First-principles data

## monoclinic W6Al2GaC3 (space group Cm, no. 8)
optB86b-vdW results
remark: doubtful: it includes the strain energy of another functional's geometry
ΔH_mix relative to W2GaC (R3m) and W2AlC (R3m): 2.681 meV/atom